## gas-phase reaction Mo(CO)5(thf) → Mo(CO)4(thf) + CO, thf: tetrahydrofuran
a collision-limit estimate on PBE0-D3(BJ) results
remark: not checked against measurements
log10 of an upper bound on the high-pressure rate constant in s⁻¹ (200 °C): 1.5
log10 of an upper bound on the high-pressure rate constant in s⁻¹ (300 °C): 4.4
log10 of an upper bound on the high-pressure rate constant in s⁻¹ (400 °C): 6.5

## gas-phase reaction Sn(iPr)Cl3 → SnCl3 + iPr
a collision-limit estimate on ωB97M(2)//PBE0-D3(BJ) results
remark: not checked against measurements
log10 of an upper bound on the high-pressure rate constant in s⁻¹ (200 °C): -10.2
log10 of an upper bound on the high-pressure rate constant in s⁻¹ (300 °C): -4.9
log10 of an upper bound on the high-pressure rate constant in s⁻¹ (400 °C): -1.2

## gas-phase reaction FeCpEt(CO)2 → FeCp(CO)2 + Et
a collision-limit estimate on CCSD(T)//PBE0-D3(BJ) results
remark: not checked against measurements; a large T1 diagnostic
log10 of an upper bound on the high-pressure rate constant in s⁻¹ (200 °C): -1.6
log10 of an upper bound on the high-pressure rate constant in s⁻¹ (300 °C): 2.2
log10 of an upper bound on the high-pressure rate constant in s⁻¹ (400 °C): 4.9

## gas-phase reaction PbBr3 → PbBr2 + Br
a collision-limit estimate on ωB97M(2)//PBE0-D3(BJ) results
remark: not checked against measurements
log10 of an upper bound on the high-pressure rate constant in s⁻¹ (200 °C): 8.1
log10 of an upper bound on the high-pressure rate constant in s⁻¹ (300 °C): 9.5
log10 of an upper bound on the high-pressure rate constant in s⁻¹ (400 °C): 10.5

## gas-phase reaction [Sr(NH2)2]2 → 2 Sr(NH2)2
a collision-limit estimate on r²SCAN-D4//PBE0-D3(BJ) results
remark: not checked against measurements
log10 of an upper bound on the high-pressure rate constant in s⁻¹ (200 °C): -11.9
log10 of an upper bound on the high-pressure rate constant in s⁻¹ (300 °C): -6.6
log10 of an upper bound on the high-pressure rate constant in s⁻¹ (400 °C): -2.8

## gas-phase reaction WOF4(py) → WOF4 + pyridine, py: pyridine
a collision-limit estimate on ωB97M-V//PBE0-D3(BJ) results
remark: not checked against measurements
log10 of an upper bound on the high-pressure rate constant in s⁻¹ (200 °C): 5.9
log10 of an upper bound on the high-pressure rate constant in s⁻¹ (300 °C): 8.1
log10 of an upper bound on the high-pressure rate constant in s⁻¹ (400 °C): 9.6

## the gas-phase reaction SiF3(OSiH3) → SiF3 + OSiH3
a collision-limit estimate on PBE0-D3(BJ) results
remark: not checked against measurements
log10 of an upper bound on the high-pressure rate constant in s⁻¹ (200 °C): -45.0
log10 of an upper bound on the high-pressure rate constant in s⁻¹ (300 °C): -33.9
log10 of an upper bound on the high-pressure rate constant in s⁻¹ (400 °C): -26.1

## gas-phase reaction ZnFCl → ZnF + Cl
a collision-limit estimate on ωB97M-V//PBE0-D3(BJ) results
remark: not checked against measurements
log10 of an upper bound on the high-pressure rate constant in s⁻¹ (200 °C): -30.7
log10 of an upper bound on the high-pressure rate constant in s⁻¹ (300 °C): -22.5
log10 of an upper bound on the high-pressure rate constant in s⁻¹ (400 °C): -16.7

## gas-phase reaction SnCl3(StBu) → SnCl3 + StBu
a collision-limit estimate on ωB97M(2)//PBE0-D3(BJ) results
remark: not checked against measurements
log10 of an upper bound on the high-pressure rate constant in s⁻¹ (200 °C): -11.9
log10 of an upper bound on the high-pressure rate constant in s⁻¹ (300 °C): -6.4
log10 of an upper bound on the high-pressure rate constant in s⁻¹ (400 °C): -2.5

## gas-phase reaction [Mg(OH)2]2 → 2 Mg(OH)2
a collision-limit estimate on r²SCAN-D4//PBE0-D3(BJ) results
remark: not checked against measurements
log10 of an upper bound on the high-pressure rate constant in s⁻¹ (200 °C): -12.9
log10 of an upper bound on the high-pressure rate constant in s⁻¹ (300 °C): -7.4
log10 of an upper bound on the high-pressure rate constant in s⁻¹ (400 °C): -3.5

## the gas-phase reaction BH2(NH2) → BH2 + NH2
a collision-limit estimate on ωB97M(2)//PBE0-D3(BJ) results
remark: not checked against measurements
log10 of an upper bound on the high-pressure rate constant in s⁻¹ (200 °C): -47.4
log10 of an upper bound on the high-pressure rate constant in s⁻¹ (300 °C): -35.9
log10 of an upper bound on the high-pressure rate constant in s⁻¹ (400 °C): -27.8

## gas-phase reaction Ti(CH2tBu)Cl3 → TiCl3 + CH2tBu
a collision-limit estimate on ωB97M-V//PBE0-D3(BJ) results
remark: not checked against measurements; unsure, as CCSD(T) disagrees
log10 of an upper bound on the high-pressure rate constant in s⁻¹ (200 °C): -2.0
log10 of an upper bound on the high-pressure rate constant in s⁻¹ (300 °C): 1.8
log10 of an upper bound on the high-pressure rate constant in s⁻¹ (400 °C): 4.5

## gas-phase reaction TaCl4(hfac) → TaCl4 + hfac, hfac: hexafluoroacetylacetonato
a collision-limit estimate on r²SCAN-D4//PBE0-D3(BJ) results
remark: not checked against measurements
log10 of an upper bound on the high-pressure rate constant in s⁻¹ (200 °C): -23.1
log10 of an upper bound on the high-pressure rate constant in s⁻¹ (300 °C): -15.3
log10 of an upper bound on the high-pressure rate constant in s⁻¹ (400 °C): -9.9

## the gas-phase reaction MoCl4(OiPr) → MoCl3(OiPr) + Cl
a collision-limit estimate on ωB97M-V//PBE0-D3(BJ) results
remark: not checked against measurements
log10 of an upper bound on the high-pressure rate constant in s⁻¹ (200 °C): -7.6
log10 of an upper bound on the high-pressure rate constant in s⁻¹ (300 °C): -3.3
log10 of an upper bound on the high-pressure rate constant in s⁻¹ (400 °C): -0.3

## gas-phase reaction SbCl3(PMe3) → SbCl3 + PMe3
a collision-limit estimate on r²SCAN-D4//PBE0-D3(BJ) results
remark: not checked against measurements
log10 of an upper bound on the high-pressure rate constant in s⁻¹ (200 °C): 10.8
log10 of an upper bound on the high-pressure rate constant in s⁻¹ (300 °C): 12.2
log10 of an upper bound on the high-pressure rate constant in s⁻¹ (400 °C): 13.1

## the gas-phase reaction PHMe2 → PMe2 + H
a collision-limit estimate on CCSD(T)//PBE0-D3(BJ) results
remark: not checked against measurements
log10 of an upper bound on the high-pressure rate constant in s⁻¹ (200 °C): -20.2
log10 of an upper bound on the high-pressure rate constant in s⁻¹ (300 °C): -13.8
log10 of an upper bound on the high-pressure rate constant in s⁻¹ (400 °C): -9.2